{"formula": "bare GaAs(110) surface", "case": "surface As atom (bonded to 3 Ga, and to Ti of the adsorbate; 0.4 Å below the adsorbate-free surface's top heavy atom) beside intact adsorbed TiCl4, adsorption density 0.74 nm⁻²", "xc": "r2SCAN+rVV10", "shortest As–Ga bond length [Å]": 2.46, "largest bonded As–Ga distance [Å]": 2.53, "bond length between surface As and adsorbate Ti [Å]": 2.40}